Relaxed structures from a DFT study of an N vacancy near the interface of Si3N4 on the polar faces of GaN

They can include metastable forms and reference structures, such as a clean host or a free molecule. Learned potentials proposed many of the starting structures, and made any amorphous part.

A periodic cell (Ga75H21N145Si50, charge +3), relaxed in HSE06:
291
Lattice="11.4786 0 0 -0.4415 11.4701 0 -0.2932 -0.2245 23.9293" pbc="T T T"
N 10.239 1.205 0.467
N 0.07 6.555 0.607
N 9.229 4.371 0.712
N 7.073 1.925 0.781
N 3.917 2.645 0.835
N 6.159 4.918 0.755
N 10.606 9.591 0.814
N 1.779 0.386 0.867
N 0.821 3.519 0.899
N 3.105 5.729 0.873
N 8.356 7.312 0.916
N 5.311 8.037 0.915
N 2.224 8.812 0.88
N 7.486 10.359 0.881
N 4.393 11.099 0.907
Ga 8.799 2.472 1.294
Ga 9.296 10.921 1.332
Ga 0.48 1.624 1.408
Ga 5.765 3.112 1.438
Ga 4.793 6.227 1.433
Ga 1.838 6.982 1.408
Ga 10.184 7.803 1.39
Ga 0.902 10.138 1.427
Ga 6.654 0.239 1.47
Ga 2.652 4.046 1.496
Ga 10.995 4.823 1.48
Ga 7.876 5.522 1.476
Ga 7.048 8.59 1.525
Ga 3.97 9.277 1.549
Ga 3.417 0.892 1.573
N 8.842 2.476 3.285
N 10.145 7.813 3.332
N 9.261 10.908 3.296
N 6.601 0.161 3.402
N 0.406 1.7 3.363
N 5.704 3.219 3.379
N 2.622 3.965 3.425
N 11.007 4.793 3.379
N 7.911 5.517 3.384
N 4.857 6.282 3.394
N 1.735 7.054 3.376
N 7.05 8.591 3.432
N 0.86 10.095 3.389
N 3.52 0.923 3.475
N 3.954 9.335 3.451
Ga 1.72 0.413 4.04
Ga 10.134 1.205 4.009
Ga 7.063 1.962 3.988
Ga 0.85 3.474 4.023
Ga 9.246 4.24 4.009
Ga 6.142 4.997 4.035
Ga 3.068 5.775 4.006
Ga -0.012 6.57 4.041
Ga 8.384 7.308 4.021
Ga 2.163 8.829 4.049
Ga 10.572 9.617 3.992
Ga 7.508 10.388 4.024
Ga 3.953 2.714 4.071
Ga 5.283 8.051 4.064
Ga 4.406 11.124 4.079
N 7.04 1.964 5.946
N 9.24 4.253 5.95
N 10.557 9.628 5.945
N 1.718 0.436 5.994
N 10.123 1.203 5.967
N 3.938 2.725 6.006
N 0.84 3.487 5.97
N 6.146 5.007 5.969
N 3.051 5.782 5.961
N -0.04 6.561 5.978
N 8.369 7.323 5.955
N 5.264 8.073 5.994
N 2.159 8.854 5.99
N 7.489 10.39 5.966
N 4.383 11.14 6.015
Ga 6.597 0.187 6.609
Ga 3.481 0.945 6.632
Ga 0.406 1.713 6.638
Ga 8.793 2.472 6.6
Ga 5.709 3.224 6.61
Ga 2.605 4.004 6.612
Ga 11.006 4.767 6.598
Ga 7.912 5.536 6.571
Ga 4.815 6.278 6.599
Ga 1.738 7.063 6.6
Ga 10.125 7.858 6.601
Ga 7.037 8.603 6.581
Ga 3.929 9.349 6.611
Ga 0.835 10.128 6.633
Ga 9.246 10.892 6.619
N 11.004 4.778 8.55
N 7.897 5.559 8.507
N 4.807 6.277 8.543
N 1.727 7.074 8.541
N 10.119 7.895 8.55
N 7.02 8.618 8.521
N 6.571 0.184 8.568
N 3.467 0.957 8.59
N 0.404 1.719 8.611
N 8.774 2.486 8.553
N 5.689 3.225 8.56
N 2.592 4.005 8.568
N 3.914 9.348 8.554
N 0.831 10.142 8.605
N 9.232 10.902 8.58
Ga 9.216 4.292 9.129
Ga -0.052 6.59 9.127
Ga 8.35 7.346 9.125
Ga 5.26 8.07 9.118
Ga 10.101 1.221 9.198
Ga 7.011 1.965 9.198
Ga 3.916 2.746 9.207
Ga 0.843 3.509 9.237
Ga 6.147 5.011 9.151
Ga 3.031 5.79 9.179
Ga 2.15 8.847 9.197
Ga 7.461 10.385 9.183
Ga 4.345 11.133 9.159
Ga 1.723 0.44 9.27
Ga 10.556 9.663 9.272
N 8.347 7.381 11.046
N 10.069 1.247 11.146
N 9.191 4.34 11.057
N 6.144 4.99 11.104
N 3.011 5.8 11.126
N -0.083 6.633 11.05
N 5.265 8.048 11.054
N 4.295 11.096 11.111
N 6.993 1.949 11.176
N 3.903 2.761 11.181
N 0.822 3.531 11.239
N 2.149 8.829 11.163
N 7.438 10.39 11.156
N 1.737 0.441 11.283
N 10.555 9.738 11.319
Ga 10.948 4.867 11.641
Ga 6.495 0.141 11.726
Ga 8.771 2.567 11.694
Ga 7.869 5.628 11.708
Ga 4.802 6.264 11.669
Ga 1.66 7.035 11.744
Ga 10.082 7.897 11.745
Ga 7.004 8.59 11.699
Ga 3.945 9.276 11.681
Ga 3.521 0.97 11.785
Ga 0.352 1.723 11.846
Ga 5.681 3.232 11.763
Ga 9.129 11.001 11.833
Ga 2.593 4.059 11.89
Ga 0.922 10.107 11.936
H 0.204 1.524 13.395
H 3.974 1.201 13.498
N 6.069 -0.076 13.562
N 8.906 2.976 13.55
N 10.765 5.206 13.585
N 8.048 5.797 13.636
N 4.989 6.14 13.575
N 6.97 8.326 13.61
N 1.362 7.12 13.67
N 9.966 7.828 13.665
N 4.057 8.696 13.671
N 5.548 3.171 13.85
N 2.913 4.294 13.776
N 1.56 9.822 13.947
N 8.961 0.031 13.955
H -0.047 4.542 13.993
H 4.247 9.646 14.025
H 6.513 3.405 14.099
Si 9.116 4.595 14.074
Si -0.242 6.832 14.247
Si 8.359 7.429 14.165
Si 5.488 7.636 14.173
Si 4.519 4.685 14.289
Si 2.384 8.313 14.303
H 0.404 2.676 14.431
Si 5.461 1.306 14.458
H 9.267 11.002 14.476
Si 8.761 1.739 14.691
Si 6.912 11.189 14.652
N 0.53 3.387 15.157
Si 2.15 3.912 15.237
Si 0.798 10.617 15.169
N 7.164 1.391 15.253
N 1.461 0.796 15.52
N 10.604 10.665 15.625
N 9.181 4.361 15.747
N 3.349 2.731 15.815
N 4.59 0.457 15.928
N 10.021 1.876 15.915
N 5.694 7.668 15.906
N 8.399 7.841 15.902
N 4.638 4.885 16.019
N -0.376 6.791 16.022
N 2.846 7.966 15.98
N 6.59 10.241 16.048
Si -0.19 0.828 16.239
Si 10.586 3.495 16.157
Si 2.972 1.182 16.257
H 8.995 5.137 16.363
N 1.93 5.218 16.424
Si 6.998 8.618 16.527
H 6.577 2.183 16.732
Si 4.591 3.378 16.823
Si 9.772 7.539 16.859
Si 4.378 7.81 16.902
N 1.187 9.998 16.897
Si 5.199 10.896 16.923
Si 2.609 9.285 16.959
Si 3.416 5.324 17.2
Si 0.507 5.768 17.177
Si -0.481 10.203 17.243
N 5.935 2.589 17.447
N 4.192 9.531 17.421
N 11.064 4.218 17.616
N 10.141 8.933 17.831
N 2.521 1.277 17.91
N 11.199 0.295 17.959
H 6.845 6.123 17.961
N 9.454 6.431 18.115
N 4.02 6.622 18.1
H 1.697 0.743 18.158
N 3.613 3.91 18.183
H 9.086 2.109 18.281
N 6.903 8.827 18.289
N 6.496 0.141 18.385
N 0.701 6.796 18.636
Si 6.003 1.722 18.906
Si 2.826 2.606 18.907
Si 7.993 6.066 18.88
N 9.674 2.201 19.111
Si 10.101 3.891 19.07
Si 7.087 10.38 19.056
N 8.449 4.505 19.413
Si 10.673 6.448 19.365
Si 10.371 0.69 19.472
Si 10.118 9.209 19.508
N 8.888 10.623 19.719
N 4.28 1.943 19.794
Si 4.295 6.077 19.789
Si 6.479 8.164 19.954
N 0.08 9.999 19.986
N 3.645 10.514 19.989
N 1.602 2.954 20.071
N -0.409 4.906 20.076
N 2.353 8.569 20.104
Si 1.809 10.182 20.055
N 5.483 4.787 20.157
Si 1.604 7.084 20.182
N 6.609 2.497 20.301
N 2.609 5.691 20.329
N 4.905 7.647 20.334
N 10.074 7.732 20.296
N 7.592 6.935 20.354
Si 7.215 4.096 20.484
N 2.147 0.337 20.611
N 6.638 9.782 20.609
H -0.205 10.74 20.64
Si 3.832 0.513 20.726
Si 5.047 3.217 20.734
Si 1.246 4.551 20.68
Si 3.913 8.996 20.799
N 11.035 0.938 21.138
Si 1.172 1.585 21.13
Si 8.098 10.2 21.443
Si 8.903 7.36 21.483
N 0.72 7.242 21.729
H 0.301 8.164 21.692
N 8.543 0.328 22.113
N 7.402 4.28 22.209
N 8.681 8.863 22.234
N 4.571 3.437 22.347
N 4.151 0.773 22.396
N 0.84 4.752 22.366
N 9.607 5.974 22.385
H 5.394 5.973 22.52
N 3.976 9.323 22.451
H 7.714 0.598 22.643
Si 9.909 1.291 22.582
N 1.725 2.224 22.618
N 10.201 3.028 22.564
Si -0.127 6.134 22.759
Si 9.014 4.362 22.888
Si 5.797 4.627 22.953
Si 3.469 2.276 23.069
Si 0.45 3.31 23.128
Si 3.918 10.759 23.174
H 10.225 9.337 23.724
H 8.039 7.149 23.834
H 4.933 7.921 23.83
H 2.028 8.573 23.795
H 7.187 10.025 23.801

A periodic cell (Ga75H21N145Si50, charge +2, net moment 1 μB), relaxed in HSE06:
291
Lattice="11.4786 0 0 -0.4415 11.4701 0 -0.2932 -0.2245 23.9293" pbc="T T T"
N 10.244 1.191 0.464
N 0.071 6.534 0.61
N 9.235 4.355 0.706
N 6.161 4.907 0.749
N 7.075 1.915 0.787
N 3.919 2.635 0.825
N 10.609 9.576 0.814
N 1.779 0.375 0.879
N 0.828 3.497 0.883
N 3.108 5.721 0.876
N 8.358 7.3 0.915
N 5.315 8.028 0.924
N 2.228 8.805 0.878
N 7.489 10.35 0.883
N 4.398 11.106 0.926
Ga 8.807 2.458 1.284
Ga 9.3 10.911 1.326
Ga 0.479 1.612 1.407
Ga 5.764 3.103 1.432
Ga 4.798 6.218 1.428
Ga 1.839 6.973 1.402
Ga 10.187 7.787 1.386
Ga 0.903 10.127 1.426
Ga 6.659 0.231 1.479
Ga 2.653 4.033 1.483
Ga 11.003 4.802 1.47
Ga 7.88 5.508 1.467
Ga 7.052 8.581 1.526
Ga 3.975 9.275 1.544
Ga 3.419 0.887 1.573
N 8.843 2.47 3.283
N 10.145 7.805 3.33
N 9.261 10.902 3.295
N 6.603 0.156 3.41
N 0.405 1.695 3.364
N 5.703 3.214 3.376
N 2.621 3.959 3.418
N 11.009 4.784 3.373
N 7.911 5.511 3.379
N 4.858 6.277 3.393
N 1.734 7.049 3.374
N 7.051 8.586 3.434
N 0.859 10.087 3.39
N 3.518 0.921 3.477
N 3.953 9.332 3.45
Ga 1.719 0.407 4.038
Ga 10.133 1.199 4.009
Ga 7.063 1.959 3.987
Ga 0.851 3.468 4.022
Ga 9.247 4.235 4.005
Ga 6.142 4.992 4.033
Ga 3.067 5.77 4.001
Ga -0.012 6.562 4.037
Ga 8.384 7.302 4.02
Ga 2.163 8.824 4.049
Ga 10.571 9.61 3.991
Ga 7.51 10.383 4.027
Ga 3.951 2.711 4.07
Ga 5.282 8.047 4.062
Ga 4.405 11.121 4.079
N 7.036 1.965 5.946
N 9.238 4.253 5.948
N 10.554 9.627 5.946
N 1.715 0.435 5.993
N 10.119 1.202 5.966
N 3.934 2.726 6.005
N 0.838 3.488 5.97
N 6.142 5.008 5.969
N 3.048 5.782 5.958
N -0.043 6.561 5.975
N 8.366 7.322 5.956
N 5.261 8.072 5.993
N 2.156 8.853 5.99
N 7.486 10.389 5.969
N 4.38 11.14 6.015
Ga 6.593 0.187 6.613
Ga 3.478 0.945 6.634
Ga 0.403 1.713 6.639
Ga 8.79 2.473 6.6
Ga 5.705 3.225 6.611
Ga 2.602 4.006 6.616
Ga 11.004 4.769 6.6
Ga 7.908 5.536 6.573
Ga 4.811 6.28 6.602
Ga 1.734 7.062 6.602
Ga 10.123 7.857 6.605
Ga 7.032 8.602 6.586
Ga 3.926 9.349 6.614
Ga 0.831 10.127 6.637
Ga 9.243 10.891 6.623
N 7.89 5.565 8.507
N 4.798 6.284 8.547
N 1.721 7.079 8.54
N 7.011 8.622 8.525
N 6.564 0.188 8.57
N 3.462 0.961 8.588
N 0.398 1.724 8.608
N 8.768 2.491 8.55
N 5.682 3.231 8.558
N 2.587 4.013 8.569
N 10.999 4.786 8.55
N 10.114 7.899 8.553
N 3.907 9.352 8.553
N 0.824 10.145 8.606
N 9.226 10.905 8.581
Ga 9.211 4.299 9.128
Ga -0.054 6.6 9.14
Ga 8.344 7.353 9.131
Ga 5.249 8.079 9.133
Ga 10.095 1.225 9.2
Ga 7.004 1.97 9.199
Ga 3.909 2.749 9.213
Ga 0.838 3.514 9.24
Ga 6.138 5.017 9.155
Ga 3.022 5.798 9.191
Ga 2.145 8.851 9.205
Ga 7.455 10.39 9.191
Ga 4.335 11.136 9.171
Ga 1.718 0.444 9.277
Ga 10.55 9.67 9.284
N 8.336 7.392 11.05
N 10.059 1.256 11.142
N 9.186 4.353 11.052
N 6.133 4.999 11.104
N 2.999 5.814 11.136
N -0.083 6.649 11.063
N 5.247 8.062 11.069
N 4.282 11.101 11.117
N 6.985 1.96 11.172
N 3.893 2.77 11.178
N 0.815 3.543 11.237
N 2.142 8.835 11.159
N 7.428 10.398 11.16
N 1.726 0.45 11.275
N 10.543 9.749 11.321
Ga 10.944 4.88 11.645
Ga 6.482 0.151 11.727
Ga 8.764 2.579 11.692
Ga 7.859 5.636 11.706
Ga 4.792 6.274 11.681
Ga 6.99 8.599 11.712
Ga 3.924 9.286 11.719
Ga 3.507 0.978 11.815
Ga 0.345 1.731 11.842
Ga 5.669 3.238 11.765
Ga 1.657 7.057 11.786
Ga 10.072 7.91 11.758
Ga 2.587 4.069 11.896
Ga 9.117 11.014 11.851
Ga 0.919 10.114 11.95
H 0.188 1.551 13.389
H 3.928 1.197 13.474
N 8.894 2.996 13.542
N 6.07 -0.049 13.562
N 10.756 5.224 13.582
N 8.033 5.803 13.627
N 4.984 6.151 13.58
N 6.947 8.331 13.618
N 1.354 7.155 13.712
N 9.946 7.836 13.675
N 4.022 8.712 13.717
N 5.543 3.176 13.85
N 2.908 4.312 13.778
N 8.956 0.051 13.934
N 1.528 9.858 13.885
H -0.057 4.561 13.997
H 6.508 3.418 14.091
Si 9.109 4.611 14.071
H 4.227 9.656 14.077
Si 8.336 7.431 14.17
Si 5.458 7.651 14.195
Si 4.513 4.698 14.299
Si -0.252 6.849 14.261
H 0.401 2.711 14.432
Si 2.342 8.369 14.401
Si 5.489 1.327 14.482
H 9.273 11.04 14.475
Si 8.762 1.757 14.683
Si 6.917 11.198 14.65
Si 0.763 10.65 15.112
N 0.524 3.427 15.151
Si 2.148 3.935 15.245
N 7.176 1.405 15.257
N 1.449 0.835 15.477
N 10.548 10.733 15.554
N 9.175 4.389 15.744
N 3.344 2.751 15.81
N 4.607 0.502 15.908
N 10.016 1.915 15.902
N 5.642 7.688 15.92
N 8.365 7.81 15.906
N 4.646 4.893 16.025
N -0.388 6.788 16.028
N 6.592 10.245 16.038
N 2.76 8.05 16.093
Si -0.196 0.861 16.212
Si 2.966 1.191 16.22
Si 10.582 3.528 16.157
N 1.942 5.234 16.433
H 8.979 5.165 16.357
Si 6.968 8.613 16.529
H 6.587 2.207 16.74
N 1.099 9.983 16.708
Si 4.587 3.385 16.826
Si 9.752 7.53 16.855
Si 4.307 7.891 16.902
Si 5.188 10.904 16.911
Si 3.431 5.348 17.209
Si 0.522 5.792 17.185
Si -0.523 10.213 17.161
Si 2.474 9.314 17.275
N 4.177 9.589 17.408
N 5.939 2.604 17.452
N 11.072 4.231 17.619
N 10.104 8.946 17.782
N 11.186 0.299 17.917
N 2.532 1.265 17.88
H 6.866 6.108 17.961
H 1.706 0.732 18.126
N 9.471 6.428 18.124
N 4.021 6.65 18.111
N 3.613 3.913 18.185
H 9.1 2.101 18.321
N 6.904 8.822 18.286
N 6.525 0.149 18.367
N 0.726 6.822 18.655
Si 6.014 1.713 18.9
Si 2.841 2.585 18.896
Si 8.011 6.054 18.884
Si 7.093 10.376 19.048
N 9.712 2.19 19.135
Si 10.123 3.883 19.078
N 8.466 4.491 19.417
Si 10.696 6.455 19.372
Si 10.407 0.66 19.462
Si 10.14 9.206 19.461
N 8.905 10.61 19.711
N 4.295 1.919 19.782
Si 4.308 6.081 19.788
Si 1.895 10.121 19.818
Si 6.493 8.154 19.948
N 0.116 9.964 19.88
N 3.766 10.474 20.009
N 1.618 2.925 20.065
N -0.385 4.906 20.075
N 5.492 4.774 20.155
Si 1.632 7.077 20.23
N 6.62 2.485 20.299
N 2.623 5.671 20.343
N 10.083 7.742 20.289
N 2.396 8.544 20.286
N 7.609 6.924 20.352
N 4.935 7.628 20.363
N 2.184 0.275 20.525
Si 7.22 4.084 20.478
N 6.666 9.769 20.604
Si 3.855 0.461 20.707
Si 5.053 3.199 20.722
Si 1.267 4.526 20.673
H -0.097 10.602 20.651
Si 3.965 8.986 20.866
N 11.067 0.899 21.138
Si 1.215 1.514 21.097
Si 8.126 10.18 21.428
Si 8.917 7.356 21.475
H 0.32 8.147 21.725
N 0.708 7.212 21.752
N 8.566 0.307 22.104
N 7.405 4.264 22.207
N 8.692 8.848 22.246
N 4.578 3.416 22.339
N 4.15 0.752 22.388
N 0.85 4.722 22.364
N 9.61 5.953 22.381
H 5.394 5.958 22.517
N 4.106 9.311 22.514
H 7.733 0.579 22.625
Si 9.933 1.268 22.559
N 1.737 2.178 22.597
N 10.205 3.005 22.556
Si -0.128 6.1 22.759
Si 9.018 4.342 22.878
Si 5.799 4.61 22.941
Si 3.474 2.253 23.054
Si 0.46 3.271 23.105
Si 3.965 10.761 23.185
H 10.223 9.32 23.724
H 8.041 7.146 23.832
H 4.939 7.934 23.84
H 2.026 8.568 23.791
H 7.182 10.019 23.802

A periodic cell (Ga75H21N145Si50, charge +2, net moment 1 μB), relaxed in HSE06:
291
Lattice="11.4786 0 0 -0.4415 11.4701 0 -0.2932 -0.2245 23.9293" pbc="T T T"
N 10.205 1.261 0.456
N 0.085 6.647 0.53
N 9.219 4.431 0.7
N 6.143 4.966 0.744
N 7.049 1.969 0.79
N 3.881 2.713 0.835
N 10.593 9.656 0.795
N 1.744 0.462 0.889
N 0.805 3.589 0.859
N 3.093 5.795 0.866
N 8.343 7.373 0.904
N 2.228 8.9 0.857
N 7.466 10.415 0.912
N 5.299 8.088 0.96
N 4.369 11.209 0.992
Ga 8.781 2.531 1.284
Ga 9.278 10.979 1.325
Ga 0.446 1.701 1.395
Ga 5.736 3.165 1.432
Ga 10.993 4.902 1.436
Ga 4.782 6.278 1.434
Ga 1.832 7.06 1.378
Ga 10.179 7.859 1.351
Ga 0.888 10.208 1.423
Ga 6.651 0.298 1.534
Ga 2.626 4.113 1.483
Ga 7.862 5.578 1.458
Ga 7.038 8.644 1.549
Ga 3.381 0.968 1.591
Ga 3.968 9.354 1.56
N 8.822 2.528 3.28
N 10.994 4.855 3.346
N 10.133 7.864 3.306
N 9.246 10.958 3.295
N 6.59 0.214 3.449
N 0.38 1.762 3.357
N 5.683 3.268 3.378
N 2.6 4.022 3.416
N 7.894 5.569 3.371
N 4.841 6.33 3.397
N 1.72 7.114 3.356
N 0.843 10.148 3.386
N 3.493 0.983 3.494
N 7.04 8.64 3.453
N 3.937 9.39 3.462
Ga 1.693 0.469 4.04
Ga 10.114 1.256 4.008
Ga 7.046 2.022 4.003
Ga 0.829 3.532 4.015
Ga 9.235 4.295 3.992
Ga 6.126 5.046 4.033
Ga 3.048 5.831 4
Ga -0.025 6.625 4.025
Ga 8.377 7.354 4.018
Ga 10.556 9.663 3.986
Ga 7.5 10.435 4.044
Ga 3.929 2.772 4.076
Ga 5.266 8.1 4.069
Ga 2.145 8.883 4.05
Ga 4.381 11.18 4.094
N 9.226 4.294 5.937
N 10.541 9.666 5.942
N 1.696 0.476 5.995
N 10.104 1.241 5.965
N 7.022 2.008 5.956
N 3.917 2.77 6.01
N 0.821 3.53 5.964
N 6.129 5.049 5.969
N 3.032 5.827 5.957
N -0.055 6.604 5.966
N 8.356 7.362 5.955
N 5.246 8.113 5.999
N 2.141 8.896 5.99
N 7.473 10.429 5.982
N 4.362 11.182 6.027
Ga 6.578 0.226 6.62
Ga 3.459 0.986 6.64
Ga 0.387 1.753 6.641
Ga 8.778 2.514 6.601
Ga 5.689 3.266 6.615
Ga 2.585 4.048 6.615
Ga 10.989 4.811 6.597
Ga 7.897 5.574 6.57
Ga 4.796 6.319 6.605
Ga 1.72 7.105 6.604
Ga 10.111 7.896 6.607
Ga 7.02 8.638 6.591
Ga 3.91 9.388 6.622
Ga 0.817 10.167 6.641
Ga 9.233 10.929 6.628
N 10.987 4.81 8.546
N 7.88 5.587 8.504
N 4.787 6.309 8.549
N 1.71 7.107 8.542
N 6.998 8.643 8.529
N 6.551 0.21 8.576
N 3.448 0.984 8.594
N 0.387 1.745 8.61
N 8.758 2.514 8.55
N 5.67 3.255 8.56
N 2.573 4.038 8.568
N 10.104 7.924 8.556
N 3.892 9.375 8.56
N 0.814 10.168 8.609
N 9.217 10.926 8.584
Ga 9.199 4.32 9.129
Ga -0.063 6.621 9.142
Ga 8.332 7.373 9.13
Ga 5.235 8.102 9.14
Ga 10.084 1.244 9.202
Ga 6.992 1.993 9.2
Ga 3.897 2.772 9.213
Ga 0.825 3.535 9.239
Ga 6.128 5.04 9.155
Ga 3.009 5.822 9.192
Ga 2.132 8.876 9.223
Ga 7.445 10.411 9.193
Ga 4.322 11.157 9.178
Ga 1.706 0.462 9.288
Ga 10.543 9.693 9.292
N 8.325 7.397 11.048
N 10.05 1.255 11.143
N 9.175 4.355 11.053
N 6.126 5.006 11.103
N 2.988 5.822 11.135
N -0.088 6.653 11.063
N 5.234 8.072 11.078
N 4.271 11.107 11.123
N 6.975 1.966 11.171
N 3.885 2.777 11.176
N 0.804 3.544 11.232
N 2.13 8.847 11.18
N 7.42 10.405 11.161
N 1.719 0.448 11.29
N 10.541 9.757 11.33
Ga 10.935 4.882 11.64
Ga 6.473 0.156 11.729
Ga 8.756 2.578 11.689
Ga 7.851 5.641 11.711
Ga 4.781 6.278 11.678
Ga 10.066 7.915 11.746
Ga 6.981 8.605 11.712
Ga 3.913 9.293 11.744
Ga 3.5 0.987 11.813
Ga 0.335 1.731 11.846
Ga 5.661 3.245 11.767
Ga 1.651 7.063 11.799
Ga 2.575 4.073 11.89
Ga 9.111 11.012 11.856
Ga 0.913 10.115 12.001
H 0.179 1.524 13.388
H 3.928 1.198 13.478
N 8.904 2.963 13.542
N 6.056 -0.062 13.559
N 10.747 5.202 13.573
N 8.033 5.79 13.636
N 4.977 6.134 13.573
N 6.944 8.318 13.616
N 1.351 7.127 13.721
N 9.944 7.826 13.653
N 4.014 8.685 13.745
N 5.533 3.167 13.847
N 2.898 4.288 13.768
N 8.947 0.008 13.956
H -0.066 4.537 13.987
N 1.536 9.814 13.957
H 6.496 3.404 14.1
Si 9.104 4.585 14.066
H 4.208 9.627 14.114
Si -0.266 6.828 14.241
Si 8.343 7.426 14.161
Si 5.455 7.631 14.187
Si 4.498 4.683 14.29
H 0.392 2.655 14.407
Si 5.462 1.311 14.478
Si 2.341 8.321 14.457
H 9.255 10.986 14.489
Si 8.755 1.722 14.684
Si 6.89 11.188 14.66
N 0.507 3.377 15.123
Si 2.132 3.891 15.227
Si 0.821 10.575 15.233
N 7.162 1.394 15.252
N 1.433 0.785 15.513
N 10.594 10.626 15.642
N 9.161 4.32 15.731
N 3.33 2.72 15.8
N 4.574 0.468 15.896
N 10.011 1.826 15.908
N 5.652 7.673 15.909
N 8.386 7.852 15.89
N 4.623 4.879 16.012
N -0.432 6.742 15.992
N 6.542 10.242 16.05
Si 10.564 3.439 16.128
N 2.742 7.958 16.147
Si 2.948 1.165 16.234
Si -0.203 0.774 16.256
H 9.011 5.095 16.36
N 1.915 5.174 16.415
Si 6.97 8.617 16.482
H 6.555 2.18 16.748
Si 4.56 3.374 16.819
Si 9.756 7.529 16.857
Si 4.316 7.887 16.886
N 1.187 9.968 16.863
Si 5.092 10.852 16.91
Si 0.455 5.684 17.111
Si 3.409 5.351 17.194
Si -0.458 10.153 17.254
N 5.907 2.59 17.452
Si 2.41 9.075 17.528
N 4.131 9.538 17.475
N 11.028 4.142 17.591
N 2.535 1.285 17.885
H 6.79 6.08 17.92
N 10.155 8.896 17.873
N 11.172 0.236 17.985
N 9.402 6.373 18.056
N 4.057 6.638 18.097
N 3.599 3.915 18.172
N 6.931 8.812 18.247
H 1.912 0.59 18.264
H 9.08 2.034 18.262
N 6.44 0.135 18.38
N 0.605 6.643 18.535
Si 7.96 5.982 18.81
Si 5.96 1.721 18.912
Si 2.816 2.607 18.892
Si 7.045 10.383 18.987
N 9.644 2.137 19.108
Si 10.076 3.819 19.051
N 2.025 8.707 19.21
Si 10.609 6.37 19.318
N 8.416 4.445 19.379
Si 10.368 0.635 19.481
Si 10.088 9.182 19.553
N 8.779 10.595 19.727
N 4.258 1.932 19.803
Si 4.27 6.151 19.793
Si 6.503 8.061 19.8
Si 1.588 7.196 19.886
N 1.61 2.993 20.061
N 11.015 4.85 20.064
N 5.448 4.815 20.171
N 2.576 5.796 20.233
N 10.014 7.657 20.241
N 6.568 2.508 20.31
N 7.569 6.857 20.292
N 4.917 7.727 20.343
N -0.075 9.974 20.26
N 3.702 10.431 20.258
Si 1.751 10.02 20.386
N 2.119 0.34 20.493
Si 7.181 4.102 20.48
N 6.514 9.737 20.549
Si 1.236 4.613 20.617
Si 3.78 0.497 20.743
Si 5.005 3.235 20.727
Si 4.745 9.348 21.007
H -0.382 10.638 20.966
N 11.004 0.976 21.147
Si 1.167 1.586 21.086
Si 8.864 7.322 21.434
Si 8.037 10.199 21.423
N 0.756 7.328 21.527
H 0.26 8.216 21.496
N 8.51 0.315 22.127
N 7.391 4.317 22.202
N 8.585 8.828 22.161
N 4.541 3.471 22.347
N 0.858 4.811 22.318
N 4.072 0.817 22.423
N 9.619 6 22.354
H 5.379 6.017 22.515
Si 9.888 1.326 22.557
N 1.689 2.251 22.59
N 10.179 3.07 22.551
Si -0.081 6.22 22.649
H 7.714 0.572 22.712
N 4.722 9.542 22.656
Si 9.011 4.403 22.87
Si 5.775 4.664 22.935
Si 3.416 2.327 23.067
Si 0.434 3.366 23.078
Si 4.106 10.908 23.251
H 10.246 9.413 23.705
H 8.003 7.239 23.822
H 1.99 8.679 23.766
H 7.082 10.091 23.835
H 4.976 8.026 23.878
